* TaC [Fm-3m, no. 225], In_i: RPBE on r2SCAN geometries (remark: not checked against measurements; it pushes an atom of C off its site) solution energy of In relative to bulk In 12.58 eV
* RuO2 [P42/mnm, no. 136], B_i, preferred site, B with 4 O nearest neighbors, B2H6 as B source and H2 as by-product: PBEsol on rescaled r2SCAN geometries (remark: not checked against measurements; run without spin, though r2SCAN would give the crystal moments) E_sol (no ZPE) -1.48 eV, E_sol incl. r2SCAN ZPE -1.76 eV
* additional rhodium atom in the amorphous TiO2 matrix, q = +2 e, Fermi level in mid-gap, arithmetic mean over the global-minimum sites of the cells: DD-PBE0 on r2SCAN geometries (remark: not checked against measurements; a learned potential made the glass) formation energy with μ_Rh set to the energy of an isolated Rh atom -4.91 eV
* Ta2C [P-3m1], Zn on C's site: r²SCAN (remark: not checked against measurements) Zn impurity formation energy, referenced to bulk Zn and diamond 6.21 eV
* Ta4N5 [I4/m, no. 87], Zr_Ta: PBEsol on r2SCAN geometries (remark: not checked against measurements) dissolution energy of Zr with elemental bulk Zr and Ta as reference states -1.09 eV
* Ti2CN [I41/amd, no. 141], Pd_N, alloy with ordered site occupancies: r²SCAN (remark: not checked against measurements) E_sol(Pd) vs. bulk Pd and N2 6.58 eV
* Ta5N6 [P63/mcm, no. 193], fluorine trapped by the tantalum vacancy, lowest-energy Ta site, F coordinated by 2 Ta and 4 N, vacancy formation energy included, F from HF with H2 released, Ta referenced to the pure element: RPBE on rescaled r2SCAN geometries (remark: not checked against measurements; the real crystal is probably full of vacancies, unlike this ideal one; a site further from the vacancy may bind it more) E_sol (no ZPE) 2.63 eV, E_sol incl. r2SCAN ZPE 2.61 eV
* Mo2C [Pbcn], interstitial Si: RPBE on r2SCAN geometries (remark: not checked against measurements) solution energy of Si relative to bulk Si 3.55 eV
* an extra Ta atom in amorphous Ir45Ta55, relaxed from the largest voids, mean over sites: PBEsol on r2SCAN geometries (remark: not checked against measurements; a learned potential made the glass) solution energy referenced to bulk Ta 0.35 eV
* RhSi [Pnma, no. 62], Ni_Rh: RPBE on r2SCAN geometries (remark: not checked against measurements) dissolution energy of Ni with elemental bulk Ni and Rh as reference states 0.70 eV
* NbSi2 [P6222, no. 180], Ru_Si, rich limits from the elemental reference phases or the onset of spontaneous vacancy formation, neglecting secondary compound phases: PBEsol on r2SCAN geometries (remark: not checked against measurements) solution energy of Ru under Nb-rich conditions, relative to bulk Ru 1.07 eV, solution energy of Ru under Si-rich conditions, relative to bulk Ru 2.06 eV
* IrSi [Pnma, no. 62], In_Ir: PBEsol on r2SCAN geometries (remark: not checked against measurements) dissolution energy of In with elemental bulk In and Ir as reference states 1.93 eV